Computed values

amorphous InGaZnO4 of low density (4.75 g/cm³), O atom (bonded to 2 In and 2 Zn at 1.96 to 2.24 Å), defect-free, quenched sample 7; HSE06 on r²SCAN geometries (remark: such values missed their lab check; a learned potential made the glass); nuclear quadrupole coupling constant C_Q of ¹⁷O 2.11 MHz